Within r²SCAN, a film of a-Ho$_{0.7}$Tb$_{0.3}$O$_{1.5}$ on gallium nitride (remark: a learned potential made the glass) is found to have a dielectric film density of 8.391 g cm⁻³ and a high-frequency dielectric constant of the insulator of 3.852.
cubic ruthenium aluminide (100) on a monoclinic AlGa$_{3}$N$_{4}$(010) [wurtzite (11-20)] substrate was studied in r²SCAN+rVV10 (remark: this method failed a lab check: work of separation), where its interface separation energy equals 3.28 J/m^2.
Within r²SCAN, S in place of As at the interface of Al(001) on GaAs(001), ending in As (1.56×10¹⁴ per cm²) (remark: an idealized interface; this method failed its lab check on Si and Ge) is found to have a Schottky barrier height for electrons, φ$_{Bn}$ of 0.14 eV and a barrier height for hole injection from the contact of 0.82 eV.
Within r²SCAN, Be in Mo at 900 K is found to have a grain boundary segregation free energy of -1.242 eV, a segregation energy at the most favourable site of -1.775 eV and a solute misfit volume of -4.985 Å³.